{"compound": "β-Si3N4(0001) with 6.0 NH2 and 6.0 NH per nm²", "system": "band of the Si-N stretch of NH2 bonded to Hf and Si (mixed with the Si-N stretch of NH bonded to Hf and Si; symmetric Si-N stretch of N bonded to Hf and two Si; the higher in wavenumber of 2 such; 2 modes per cell) at the reacting site after the step N-H* + N-HfCl3* → (N)2HfCl2* + HCl (earlier: HfCl4 binds at N-H and loses Cl as HCl), 1.5 nm² cell", "method": "PBEsol", "remark": "another conformer than in r2SCAN+rVV10; the product may have lower forms", "bond length averaged over the stretching bonds [Å]": 1.759}
{"compound": "a-InGaZnO (In:Ga:Zn = 1:4:1)", "system": "H atom (neighbours In at 1.80 Å (which has 4 O); nearest O at 2.35 and 2.60 Å) at interstitial H (charge -1; as H on metal; nearest metals In at 1.8 Å, Ga at 2.2 Å, Ga at 2.5 Å, Ga at 2.7 Å and In at 2.8 Å)", "method": "HSE06 on r²SCAN geometries", "remark": "such values missed their lab check, which had only other elements; a learned potential made the glass; usually not the lowest form at this charge; includes a lasting rearrangement of the glass", "²H quadrupolar coupling constant (C_Q) [MHz]": 0.057, "EFG asymmetry parameter η": 0.17}
{"compound": "adsorbate-free Ge(100) with buckled Ge-Ge dimers in a p(2×2) arrangement", "system": "O atom (bonded to C, and to Ge of the surface) of intact adsorbed CF3COOH, θ = 0.78 nm⁻²", "method": "r²SCAN+rVV10", "length of the O–C bond [Å]": 1.38, "bond length between adsorbate O and surface Ge [Å]": 1.89, "height above the topmost non-hydrogen atom of the adsorbate-free surface [Å]": 1.2}
{"compound": "MgO (magnesia)", "space_group": "Fm3̄m, cubic", "system": "substitutional chromium on the magnesium site, total spin moment of 2 μB in the +2 charge state and 3 μB in the +1 charge state", "method": "HISS", "remark": "such values missed their lab check", "vertical emission energy for radiative capture of an electron by the defect in charge state +2 [eV]": 5.72, "vertical optical ionization energy, hole to the valence band, initial charge state +2 [eV]": 2.09}
{"compound": "diamond cubic Si", "space_group": "Fd-3m", "system": "Cl on Si's site, charge 0, spin 1/2, about C1 symmetry, nucleus: Si with 3 Si at 2.31 to 2.32 Å, with the most spin", "method": "DD-PBE0 on HSE06 geometries", "remark": "may be spin-contaminated; the isotropic part lacks core polarization", "isotropic HFCC of ²⁹Si [MHz]": -180, "²⁹Si dipolar hyperfine coupling T (A∥ = a_iso + 2T) [MHz]": -46.9}
{"compound": "α-quartz SiO2", "space_group": "P3221", "system": "C on Si's site next to S on O's site, charge +1, spin 1/2, about C1 symmetry, nucleus: O with 2 Si at 1.61 Å, 3.15 Å from the atom with the most spin", "method": "r²SCAN on HSE06 geometries", "¹⁷O nuclear quadrupole coupling e²Qq/h [MHz]": -5.15, "site spin magnetisation (Voronoi-cell integration) [electrons]": 0.010}
{"compound": "wurtzite Al₀.₇₅Sc₀.₂₅N co-doped with Mg (8.33% of cation sites) and Ti (8.33% of cation sites)", "system": "zero stress, single Al₂₈Sc₁₂Ti₄Mg₄N₄₈ SQS, homogeneous polarization switching via the nonpolar h-BN-like phase", "method": "r2SCAN", "remark": "not checked against measurements", "energy barrier to polarisation reversal, ΔEb [meV per formula unit]": 64.4, "end-point energy difference of the switching path (final minus initial) at fixed dopant arrangement [meV per formula unit]": 11.2, "Ps along c (ΔP/2) [μC/cm2]": 109.5}
{"compound": "a-InGaZnO (In:Ga:Zn = 2:1:2)", "system": "In atom (bonded to 5 O; 2.54 Å from the defect) at interstitial H (charge -1; as a hydroxyl; nearest metals Zn at 2.4 Å, In at 2.5 Å, Zn at 2.6 Å, Zn at 3.0 Å and In at 3.0 Å)", "method": "r2SCAN", "remark": "not checked against measurements; a learned potential made the glass; it may ionize in a larger cell; metals trap two of the electrons, and in HSE06 such forms are almost never as stable as charge +1; includes a lasting rearrangement of the glass; without the cell's charged background, about 0.2 eV higher per unit of positive charge; with the core hole its sign may differ", "initial-state In 1s core-level shift (CLS) from the mean In binding energy in the defect-free film [eV]": 0.15, "initial-state chemical shift of the In 1s XPS binding energy from the same atom's defect-free value [eV]": 0.18}
{"compound": "Cl migration toward the Si-terminated (101̄2) face of TaSi₂ from below", "system": "chlorine at 1.0 atoms/nm², resurfacing from the most favorable site at most 2.15 Å deep to the most favorable surface site", "method": "r²SCAN+rVV10 on rescaled rev-vdW-DF2 geometries", "remark": "not checked against measurements; a host atom moved far off its site; metastable, as a structure with a displaced host atom lies over 1 eV lower; the saddle leads to a state with a displaced host atom; not the effective barrier, as the route passes a lower minimum that would trap the atom", "transition-state energy relative to the initial state, excluding zero-point energy [eV]": 0.25}
{"compound": "the reaction Rh(CH2CHCHCH2)(Cp)* + O* → Rh(CH2CHCHCH2)* + cyclo[CH(O)CHCHCHCH]* on Rh(100)", "method": "r²SCAN+rVV10//rev-vdW-DF2", "remark": "the same calculation in rev-vdW-DF2 missed its lab check; an adsorbate's ring lies on the surface, and has nearly left its metal; only an estimate, as no saddle converged", "activation barrier with respect to the separately adsorbed reactants [eV]": 1.79}
{"compound": "uncovered (110) surface of GeO₂ in the rutile structure", "system": "reaction Ge(hfac)4* + 4 H* (on O) → Ge vacancy holding 4 H + Ge(hfac)4(g) at a top Ge atom (originally bonded to 5 O), 1.43 nm² supercell", "method": "HSE06-D3(BJ)//r²SCAN+rVV10", "remark": "not checked against measurements; a state may be metastable; crowded by its periodic images; sensitive to the slab's thickness", "etch product desorption energy [eV]": 1.92}
{"compound": "rutile titania", "space_group": "P4₂/mnm, tetragonal", "system": "titanium vacancy, spin magnetic moments of 0 and 1 μB in charge states -2 and -3, respectively, metastable in charge state -3", "method": "HISS", "remark": "one charge is never the lowest (negative U); depends on the cell's size; the host also self-traps holes; from an extrapolated curve; such barriers missed their lab check, and real ones can be far lower", "ΔEb for h⁺ capture (Marcus), initial charge state -3 [eV]": 1.13}
{"compound": "hafnon (hafnium orthosilicate)", "system": "silicon–vacancy complex (Si_Hf–V_O), charge +2, atom: Hf with 7 O at 2.01 to 2.43 Å, 2.2 Å from the defect", "method": "HSE06 ΔSCF on r²SCAN geometries", "remark": "such values missed their lab check, which had only other elements; the frozen core may make Hf's shifts 10 to 20% too large", "ΔEB(Hf 4f) relative to the perfect crystal [eV]": 0.94}
{"compound": "amorphous Al₂O₃ with 7.2 F atoms/nm²", "system": "C atom (bonded to O and 2 C; one of 2 alike) of intact adsorbed hexafluoroacetylacetone (enol), θ = 0.90 nm⁻²", "method": "HSE06 ΔSCF on r²SCAN+rVV10 geometries", "remark": "not checked against measurements; one small patch, and a learned potential made the glass; the surface is metastable, as it has a lower form; less sure, as electrons probably drifted into a level that the hole pulls down", "core-level C 1s binding-energy shift (relative to C bonded to O and 2 C in gaseous Hhfac, a mean over 2 such atoms) [eV]": 0.22}
{"compound": "a Si dangling bond (backed by three C) near the interface of SiO2 on the polar faces of 4H-SiC", "system": "0.8 Å into the 4H-SiC from interface 1, the Si face, (0001), of 4H-SiC against SiO2, total charge -1, reaction: Si-H → bare Si + H in a nearby bond", "method": "HISS", "remark": "one path at one site in one model; the same calculation in HSE06 missed its lab check", "energy of the final state relative to the neutral passivated site alone and an electron at the conduction edge of 4H-SiC [eV]": 3.77}
{"compound": "acid-mediated (H₃O⁺) hydrolytic scission of the Si–O bond in aqueous SiF₃-OGa(OH)₂(H₂O) (a molecular model of gallium silicate)", "system": "explicit solvation by 3 further H2O, 1 mol dm⁻³ etchant, by an associative mechanism", "method": "PBE0-D3(BJ)/SMD//B3LYP-D4", "remark": "this method missed its lab check; the change with temperature is unreliable; the metal has fewer neighbors than in many solids, so may react far more easily than its film; the metal may hold too few waters; forms with a further bridge, which can be much lower, were left out", "common logarithm of the transition-state theory (TST) rate per bond per second in 1 molar etchant at 80 °C": 6.5, "common logarithm of the transition-state theory (TST) rate per bond per second in 1 molar etchant at 160 °C": 5.9}